Calculated properties

Fe2(S2)(SO4)2·22H2O (space group P-1), (1-10) face
functional: r2SCAN+rVV10
E_surf: 0.23 J/m²

spinel Ni2CoO4 (space group Fd-3m)
functional: r2SCAN+U
highest magnetic moment on any atom: 2.71 μB
volume magnetization μ_0M: 0.17 T
magnitude of the spin polarization at the Fermi level: 100 %
energy of the lowest non-ferromagnetic order relative to the ferromagnetic state: -106 meV per magnetic atom

VO2F (space group P1)
functional: DFT (r2SCAN)
computed energy gap: 2.29 eV

Ba2V3MoO4F17 (space group P1)
functional: hybrid DFT (HSE06)
computed smallest valence-to-conduction band separation at the same k-point: 5.11 eV
mass density: 2.64 g cm⁻³
energy above the convex hull of competing phases: 29 meV atom⁻¹